DFT results

Al₃Ru₂ (space group I4/mmm), vacancy-mediated Li diffusion, substitutional on the Al site, paired with V_Al / RPBE on r2SCAN geometries (remark: not checked against measurements; an upper bound; activation energies built on it missed their lab check) / migration barrier (within the (001) plane): 0.78 eV / upper bound on the migration barrier (in all three dimensions): 2.55 eV / top of the highest hop in which the guest moves (above the lowest guest-vacancy pair): 0.27 eV
otherwise H-terminated Si(110), reaction Si(SiH3)4(g) → Si(SiH3)3* + SiH3* (dissociative adsorption) at two bonded surface atoms (bare Si and bare Si), 1.25 nm² supercell / rev-vdW-DF2//r2SCAN+rVV10 (remark: not checked against measurements) / adsorption energy before reaction (negative if bound): -0.74 eV / reaction energy (from the separated reactants to the product): -2.22 eV
reaction of gaseous SiHCl₃ with Si(CH₃)₃(N(CH₃)₂) to give SiHCl₂N(CH₃)₂ and SiCl(CH₃)₃ / ωB97X-D3(BJ) / reaction entropy at 298 K and 1 bar: 6.4 J/(mol K) / zero-point contribution to the reaction enthalpy: 1.5 kJ/mol
Mo(OH)₃Cl₂ + H₂O → Mo(OH)₄Cl + HCl (gas-phase protonolysis) / transition-state theory with Eckart tunneling on ωB97M-V//ωB97X-D3(BJ) (remark: this method missed its lab check on rates) / log10 of the rate constant in cm³ molecule⁻¹ s⁻¹ (100 °C, high-pressure limit): -16.7 / log10 of the rate constant in cm³ molecule⁻¹ s⁻¹ (200 °C, high-pressure limit): -16.1 / log10 of the rate constant in cm³ molecule⁻¹ s⁻¹ (300 °C, high-pressure limit): -15.7 / log10 of the rate constant in cm³ molecule⁻¹ s⁻¹ (400 °C, high-pressure limit): -15.3
W(001)/o-Hf₀.₅Zr₀.₅O₂/W(001) capacitor with an excess of 6.0 O/nm², O atom (bonded to 1 Si at 1.65 Å, 2 Hf at 2.35 to 2.54 Å and 1 Zr at 2.40 Å; bonded to the added Si; 4.1 Å into the orthorhombic Hf0.5Zr0.5O2 from the electrode's outer plane that the polarization points towards) at Si on Zr's site (3.5 Å into the orthorhombic Hf0.5Zr0.5O2 from the electrode's outer plane that the polarization points towards) in a stack / LAK ΔSCF on r2SCAN geometries (remark: atoms' shifts narrowly missed their lab check; one small model of the interface; the stack has a lower, rebuilt form; atoms move off their sites; the oxide's binding energies are probably too high) / core-level O 1s binding energy (from the Fermi level, calibrated to one measured line): 532.45 eV
α-Al₂O₃ (space group R-3c), complex formed by a F dopant on an O site and a N dopant on an O site, charge -1, spin 1/2, about C1 symmetry, nucleus: Al with 5 O at 1.87 to 2.11 Å, with the most spin / PBEsol on HSE06 geometries (remark: this charge is never the stable one) / quadrupole coupling eQVzz/h of ²⁷Al: -3.61 MHz / net spin on the atom (in its Voronoi cell): 0.319 electrons
gas-phase protolysis MoHCp(CO)3 + N2H4 → Mo(NH2NH)Cp(CO)3 + H2 / PW6B95-D3(BJ)//ωB97X-D3(BJ) (remark: the same calculation in ωB97M-V missed its lab check on transition metals' reaction enthalpies) / reaction enthalpy at 298 K: 73.9 kJ/mol
the gas-phase protolysis ZnH(C2H5) + H2 → ZnH2 + C2H6 / ωB97X-D3(BJ) / activation entropy at 298 K and 1 bar (from separated reactants, singlet path): -105.0 J/(mol K) / zero-point contribution to the activation enthalpy (from separated reactants, singlet path): 6.8 kJ/mol